Simulation summary

With r²SCAN, we obtain for Mn$_{5}$Sn (space group Cmmm) a logarithmic derivative of the magnetic moment with respect to volume of 0.57 and a bulk modulus of 76.9 GPa.
Calculations on TiRh4Al5 (space group P4/mmm) with r²SCAN yield a logarithmic derivative of the magnetic moment with respect to volume of 8.32 and a bulk modulus of 178 GPa.
With r²SCAN, we obtain for YMnGe (space group Pnma) a logarithmic derivative of the magnetic moment with respect to volume of 0.51 and a bulk modulus of 81.5 GPa.
With r²SCAN, we obtain for Zr$_{2}$FeNi (space group Amm2) a logarithmic derivative of the magnetic moment with respect to volume of 2.18 and a bulk modulus of 115 GPa.
With r²SCAN, we obtain for MnRhTiS$_{4}$ (space group Cm) a logarithmic derivative of the magnetic moment with respect to volume of 0.58 and a bulk modulus of 77.9 GPa.
With r²SCAN, we obtain for Fe5Rh2Pt (space group I4/mmm) a logarithmic derivative of the magnetic moment with respect to volume of 0.39 and a bulk modulus of 200 GPa.
With r²SCAN, we obtain for Gd$_{2}$Co$_{2}$Al (space group Immm) a logarithmic derivative of the magnetic moment with respect to volume of 0.53 and a bulk modulus of 77.9 GPa.
Calculations on HfTiCu$_{3}$ (space group P4/nmm) with r²SCAN yield a logarithmic derivative of the magnetic moment with respect to volume of 0.39 and a bulk modulus of 146 GPa.
Calculations on Y$_{2}$Co$_{2}$SiC (space group Immm) with r²SCAN yield a logarithmic derivative of the magnetic moment with respect to volume of 3.16 and a bulk modulus of 121 GPa.
Calculations on Mg$_{2}$Pd$_{6}$Pt (space group P4$_{2}$/mnm) with r²SCAN yield a logarithmic derivative of the magnetic moment with respect to volume of 1.05 and a bulk modulus of 155 GPa.
Calculations on RbMnHP$_{3}$O$_{10}$ (space group C2/c) with r²SCAN+U yield a logarithmic derivative of the magnetic moment with respect to volume of 0.08 and a bulk modulus of 55.5 GPa.
Calculations on AgPt3O6 (space group Cmmm) with r²SCAN yield a logarithmic derivative of the magnetic moment with respect to volume of -0.10 and a bulk modulus of 213 GPa.
Calculations on Fe$_{5}$NiAl$_{6}$ (space group Cmmm) with r²SCAN yield a logarithmic derivative of the magnetic moment with respect to volume of 1.18 and a bulk modulus of 138 GPa.
Calculations on V$_{2}$MnGa (space group Immm) with r²SCAN yield a logarithmic derivative of the magnetic moment with respect to volume of 2.03 and a bulk modulus of 101 GPa.
With r²SCAN+rVV10, we obtain for MnCr$_{2}$Te$_{4}$ (space group Fd$\bar{3}$m) a logarithmic derivative of the magnetic moment with respect to volume of 0.36 and a bulk modulus of 58.2 GPa.
Calculations on W$_{2}$CrB$_{2}$ (space group P4/mbm) with r²SCAN yield a logarithmic derivative of the magnetic moment with respect to volume of 12.7 and a bulk modulus of 329 GPa.
With r²SCAN, we obtain for Ti$_{2}$FePt$_{9}$ (space group P4/mmm) a logarithmic derivative of the magnetic moment with respect to volume of 0.24 and a bulk modulus of 255 GPa.
Calculations on Fe$_{2}$Co$_{5}$Si (space group Pbam) with r²SCAN yield a logarithmic derivative of the magnetic moment with respect to volume of 0.75 and a bulk modulus of 201 GPa.
Calculations on Ti4CrC5 (space group R-3m) with r²SCAN yield a logarithmic derivative of the magnetic moment with respect to volume of 1.64 and a bulk modulus of 262 GPa.
With r²SCAN+rVV10, we obtain for Y$_{6}$MnBi$_{2}$ (space group P$\bar{6}$2m) a logarithmic derivative of the magnetic moment with respect to volume of 0.55 and a bulk modulus of 55.8 GPa.
Calculations on La$_{7}$Ga$_{3}$ (space group P6$_{3}$mc) with r²SCAN yield a logarithmic derivative of the magnetic moment with respect to volume of 1.68 and a bulk modulus of 31.1 GPa.
Calculations on CrRh$_{6}$Zn$_{5}$ (space group Cmmm) with r²SCAN yield a logarithmic derivative of the magnetic moment with respect to volume of 1.55 and a bulk modulus of 197 GPa.
With r²SCAN, we obtain for Fe$_{2}$CuGa (space group I4/mmm) a logarithmic derivative of the magnetic moment with respect to volume of 0.63 and a bulk modulus of 154 GPa.
Calculations on CrFe$_{4}$ (space group Fmmm) with r²SCAN yield a logarithmic derivative of the magnetic moment with respect to volume of 0.98 and a bulk modulus of 180 GPa.
With r²SCAN+U, we obtain for Ag2NiF5 (space group Pbam) a logarithmic derivative of the magnetic moment with respect to volume of 0.02 and a bulk modulus of 70.0 GPa.
Calculations on NiPt$_{5}$ (space group C2/m) with r²SCAN yield a logarithmic derivative of the magnetic moment with respect to volume of 1.18 and a bulk modulus of 246 GPa.
Calculations on Cr$_{9}$FeB$_{6}$ (space group I4/m) with r²SCAN yield a logarithmic derivative of the magnetic moment with respect to volume of 6.20 and a bulk modulus of 238 GPa.
Calculations on Ba2Mo3O10 (space group C2/m) with r²SCAN+U yield a logarithmic derivative of the magnetic moment with respect to volume of 0.41 and a bulk modulus of 100 GPa.
With r²SCAN, we obtain for Sc$_{2}$Fe$_{3}$Si$_{5}$ (space group P4/mnc) a logarithmic derivative of the magnetic moment with respect to volume of 18.3 and a bulk modulus of 156 GPa.
With r²SCAN, we obtain for Ti$_{4}$PdZn$_{5}$ (space group P4/mmm) a logarithmic derivative of the magnetic moment with respect to volume of 3.36 and a bulk modulus of 124 GPa.
With r²SCAN, we obtain for LuCu6O8 (space group Fm-3m) a logarithmic derivative of the magnetic moment with respect to volume of 0.49 and a bulk modulus of 148 GPa.
Calculations on MgHf$_{2}$ZrIr$_{4}$ (space group R$\bar{3}$m) with r²SCAN yield a logarithmic derivative of the magnetic moment with respect to volume of 4.08 and a bulk modulus of 195 GPa.